Computed values

Sc6AsS3 in C2/m
functional: DFT (r2SCAN)
mass density: 3.57 g/cm^3
energy relative to competing phases: 47 meV atom⁻¹
cohesive energy Ec: 5.15 eV/atom
density of states at the Fermi level: 0.40 per eV per atom

Fe2ReAl in #123
functional: DFT (r2SCAN)
mass density: 10.49 g/cm^3
energy relative to competing phases: 69 meV atom⁻¹
cohesive energy Ec: 5.26 eV/atom
density of states at the Fermi level: 0.24 per eV per atom